DFT results

With DFT-HSE06, we obtain for Ti₂N₂O in I4/mmm (using the Hf₂N₂O cell parameters) a calculated VBM–CBM gap of 1.82 eV. With DFT-HSE06, we obtain for NaCoO2 in P4/nmm (remark: not the ground state) a calculated VBM–CBM gap of 2.71 eV.